Task: estimate the GGA-PBE result for AlCuCoV(110) (space group P4mm) (t_film = 5.9 Å).
Answer: mean nearest-neighbor separation 2.400 Å, geometric slab thickness excluding atomic radii 4.381 Å and shortest nearest-neighbor distance 2.279 Å

Task: estimate the r²SCAN result for a freestanding sheet of ordered Mo₀.₂₅W₀.₇₅Se₁.₅Te₀.₅.
Answer: me* 0.42 m₀

Q: What does GGA-PBEsol give for Cd-site Sb in TiZnCdSe₄ (space group I4̄) (-3% biaxial strain in the (001) plane, 1/5 doping) (remark: doubtful: the moment doesn't fit the electron count, so bands are partly filled on this k-mesh)?
A: The M_tot per cell is 0.892 Bohr magnetons and the highest spin moment of any atom is 0.164 Bohr magnetons.

Q: What does GGA-PBEsol give for AlGa₂As₂Sb(112̄0) (space group P3m1) (t_film = 8.2 Å)?
A: The specific surface energy is 0.6 J/m².